Simulation summary

At the LDA level, SrAuO2 in C2/m shows a volume of 15 Å^3/atom.